r²SCAN predicts that Ta-doped Σ9 (221)[1-10] symmetric tilt grain boundary of fcc Ir (Ir substitutional site, 3.7 Å off the boundary plane, 1 solute/0.89 nm²) (remark: this method missed its lab check) has a segregation energy relative to a substitutional site in bulk Ir (negative = favorable segregation) of -0.27 eV.